Q: What does LDA give for La1 Si3 Zn1 [I-4m2, no. 119]?
A: The cell volume per atom is 18.2 Å3/atom.

Task: estimate the LDA result for Al2 As1 In1 P2 [P3m1, no. 156] (+3% biaxial strain in the (10-10) plane).
Answer: calculated VBM–CBM gap 0.41 eV

Task: estimate the r2SCAN result for Ag2 Be1 Ge1 Te4 [I-42m, no. 121].
Answer: electronic density of states near the Fermi level (within about 0.2 eV) 0.158 states/eV per atom

Q: What does PBEsol+SOC give for Al2 Co3 Cu1 [P4mm, no. 99] (-1.5% biaxial strain in the (001) plane)?
A: The electronic density of states near the Fermi level (within about 0.2 eV) is 0.725 states/eV per atom, the maximum site-projected spin moment is 1.328 μB and the maximum absolute local orbital moment is 0.048 μB.

Q: What does HSE06 give for Nb1 O1 [Pm-3m, no. 221] (+0.5% uniaxial strain along [111])?
A: The electronic density of states near the Fermi level (within about 0.2 eV) is 0.232 states/eV per atom, the energy difference ΔE with respect to the unstrained lattice is 0.330 meV/atom and the σ_uniaxial (tensile > 0) is 1.777 GPa.

Q: What does PBEsol+U give for Ba2 O6 Ta1 Zr1 [P4/mmm, no. 123]?
A: The cell volume per atom is 14.1 Å3/atom.

Task: estimate the r2SCAN result for Au2SiSb [R3m] (on the lattice of Au2GaSb).
Answer: (ρλ)_ab 9.765 10⁻¹⁶ Ω m² and out-of-plane (c-axis) ρλ product 8.956 10⁻¹⁶ Ω m²

Q: What does PBEsol give for C2 N2 Nb1 Ti3 [Cmmm, no. 65] (remark: without LO-TO splitting)?
A: The highest phonon wavenumber at q = 0 (without LO–TO splitting) is 725 cm-1.